Compound; Symmetry; Case; Method; Remark; Result
Ca2Ni4PAs3; C222, no. 21; Si_As (4-fold site), site fraction 1/9; GGA-PBEsol; -; density of states within about 0.4 eV of the Fermi energy 0.558 states/eV per atom
Sr2P; Fd-3m, no. 227; -; MS-B86bl; doubtful: it includes the strain energy of another functional's geometry; formation energy per atom -0.93 eV/atom
Nb4VGa3 (101) surface; I4/mcm, no. 140; 4.4 Å thin film; r²SCAN; -; surface formation energy 2.13 J/m^2
CrNi5 (10-10) surface; P-62m, no. 189; 11.0 Å thin film; GGA-PBEsol; -; magnetic moment 0.18 Bohr magnetons per atom
low-cristobalite AlPO4; -; Zn_Al, site fraction 1/4; LDA; -; "net magnetic moment of the simulation cell (spin only) 0.996 μB; highest spin magnetic moment among all atomic sites 0.122 μB"
Zn2InSb2 (10-11) surface; P-3m1, no. 164; 13.4 Å thin film; r2SCAN+SOC; doubtful: it includes the strain energy of another functional's geometry; surface formation energy 0.33 J/m^2
Pt7ZnSi2; I4/mmm, no. 139; Si_i^×, 30-atom supercell, elemental reference states; MS-PBEl; doubtful: it includes the strain energy of another functional's geometry; formation energy E_f 0.18 eV
orthorhombic perovskite CaVO3; -; -; GGA-PBEsol; -; density of states within about 0.4 eV of the Fermi energy 0.391 states/eV per atom
Ti4Fe2As3; Amm2, no. 38; -; LDA; -; magnetic moment 0.35 Bohr magnetons per atom
NaP; P212121; (001) surface, 5.0 Å film; HSE; -; calculated min. direct gap 1.788 eV
NiAgCu2In2; P3m1; (11-20) surface, 6.6 Å film; HISS; doubtful; density of states within about 0.2 eV of the Fermi energy 0.299 states/eV per atom
La2ZnVO6; R-3; Cu substituting for Zn, 1 in 4; r2SCAN+D3(BJ)-ATM; -; "calculated largest spacing between adjacent energy levels near the Fermi level 0.398 eV; calculated E_LUMO − E_HOMO 0.000 eV"
titanite-type CaGe2O5; C2/c; Si substituting for Ge (6-fold site), 1 in 8; PBEsol+D3; -; "calculated largest spacing between adjacent energy levels near the Fermi level 2.736 eV; calculated E_LUMO − E_HOMO 2.736 eV"
YScAsTe (11-20) surface; R3m, no. 160; 8.0 Å thin film; GGA-PBEsol; -; density of states within about 0.2 eV of the Fermi energy 0.573 states/eV per atom
ordered AlP0.4Sb0.6 (100) surface; I-4m2, no. 119; 8.3 Å thin film; HSE12s; -; EA 4.08 eV
LuPtSn; P31m, no. 157; V_Lu^×, 27-atom supercell, elemental reference states; SOGGA11; doubtful: it includes the strain energy of another functional's geometry; formation energy E_f 3.67 eV
TaTe5; Cmcm, no. 63; 2D slab, layer number N = 1; r2SCAN+D3(BJ); -; density of states within about 0.2 eV of the Fermi energy 0.396 states/eV per atom
Mg3Ga; Pmmn, no. 59; Hg_Ga, site fraction 1/8; r²SCAN; -; "lattice constant a 4.837 angstrom; b lattice parameter 6.082 angstrom; cell length c 5.493 angstrom; average distance from the dopant site to its 12 nearest neighbors 3.056 angstrom; atomic volume change ΔΩ/Ω0 0.390 %"
La3RhIn3Si2; P31m; Sn substituting for In, 1 in 9; HSE; -; density of states within about 0.4 eV of the Fermi energy 0.332 states/eV per atom
Ga5N2P2Sb; Cm, no. 8; Ga_N^× (1-fold site), 30-atom supercell, elemental reference states; HSE; doubtful: it includes the strain energy of another functional's geometry; formation energy E_f 0.19 eV
W3VS5Se3; Pm, no. 6; -; optPBE-vdW; -; density of states within about 0.4 eV of the Fermi energy 0.298 states/eV per atom
alpha-Cu3V2O8; P-1; Bi substituting for V, 1 in 4; r2SCAN+D3(BJ); -; "net magnetic moment of the simulation cell (spin only) 6 μB; highest spin magnetic moment among all atomic sites 0.703 μB"
Al7P2As5; I-4m2, no. 119; Al_As^× (site 2 of 3), 70-atom supercell, elemental reference states; GGA-PBEsol; -; formation energy E_f 3.91 eV
BaPb4Se5; Immm, no. 71; -; BEEF-vdW; -; average electron effective mass 0.32 m_0